{"compound": "orthorhombic Ba3Sr4O7", "space_group": "Immm", "method": "an optimally tuned hybrid (PBE-based, with a spin-orbit correction)", "calculated Eg^dir − Eg (optimally tuned hybrid) [eV]": 0.01}
{"compound": "tetragonal Ag2AlBS4", "space_group": "I-4", "method": "an optimally tuned hybrid (PBE-based, with a spin-orbit correction)", "calculated Eg^dir − Eg (optimally tuned hybrid) [eV]": 0.18}
{"compound": "Cu2GaAlTe4", "space_group": "C2", "method": "an optimally tuned hybrid (PBE-based, with a spin-orbit correction)", "calculated Eg^dir − Eg (optimally tuned hybrid) [eV]": 0.00}
{"compound": "Sr2ScSbO6", "space_group": "P21/c", "method": "an optimally tuned hybrid (PBE-based, with a spin-orbit correction)", "calculated Eg^dir − Eg (optimally tuned hybrid) [eV]": 0.00}
{"compound": "monoclinic Sr2LaGa11O20", "space_group": "Cm", "method": "an optimally tuned hybrid (PBE-based, with a spin-orbit correction)", "calculated Eg^dir − Eg (optimally tuned hybrid) [eV]": 0.04}
{"compound": "ZnAl2GeN4", "space_group": "I-42m", "method": "an optimally tuned hybrid (PBE-based, with a spin-orbit correction)", "calculated Eg^dir − Eg (optimally tuned hybrid) [eV]": 0.00}
{"compound": "stannite copper zinc silicon sulfide", "space_group": "I-42m", "method": "an optimally tuned hybrid (PBE-based, with a spin-orbit correction)", "calculated Eg^dir − Eg (optimally tuned hybrid) [eV]": 0.00}
{"compound": "orthorhombic K2AgP", "space_group": "Cmcm", "method": "an optimally tuned hybrid (PBE-based, with a spin-orbit correction)", "calculated Eg^dir − Eg (optimally tuned hybrid) [eV]": 0.12}